Computed values

Task: estimate the r2SCAN result for K2Li2SeTe [No. 99] ([110] axis strained uniaxially by -1.2%) (remark: without LO-TO splitting).
Answer: highest-frequency Γ mode without LO–TO splitting 353 cm⁻¹

Task: estimate the optB88-vdW result for Cs2NaCaF6 [No. 225] (pressure: 6 GPa) (remark: without LO-TO splitting).
Answer: highest-frequency Γ mode without LO–TO splitting 468 cm⁻¹

Q: What does PET-OMAD-S (machine-learned potential) give for hafnium dioxide [No. 137] (pressure: 5 GPa) (remark: without LO-TO splitting)?
A: The highest-frequency Γ mode without LO–TO splitting is 669 cm⁻¹.
In experiments on HfO2 (monoclinic, P21/c) at ambient pressure, the highest zone-centre phonon is 774 cm⁻¹ (highest Raman-active mode, Raman spectroscopy).

Q: What does PET-OMat-S (machine-learned potential) give for HfCuSi2 [No. 129] (under biaxial strain of -1.2% in the (001) plane) (remark: without LO-TO splitting)?
A: The highest-frequency Γ mode without LO–TO splitting is 355 cm⁻¹.

Task: estimate the PBEsol result for CsAgAsCl6 [No. 5] ([001] axis strained uniaxially by +0.5%) (remark: without LO-TO splitting).
Answer: highest-frequency Γ mode without LO–TO splitting 286 cm⁻¹

Task: estimate the PBEsol result for YPdAs [No. 216] (remark: without LO-TO splitting).
Answer: highest-frequency Γ mode without LO–TO splitting 191 cm⁻¹

Task: estimate the PBEsol result for RuNi2Zn3 [No. 123] (remark: without LO-TO splitting).
Answer: highest-frequency Γ mode without LO–TO splitting 251 cm⁻¹

Q: What does PBEsol give for Cu2HgGeS2Se2 [C2] (remark: without LO-TO splitting)?
A: The highest-frequency Γ mode without LO–TO splitting is 348 cm⁻¹.